Q: What does DFT-PBEsol give for a 2-atom Sn cluster on α-cristobalite SiO2(101) with 4.9 single silanols per nm² (unreacted with the surface) (remark: the same calculation in r2SCAN+rVV10 missed its lab check)?
A: The energy of the heaped or upright form less the flat-lying form is 0.01 eV.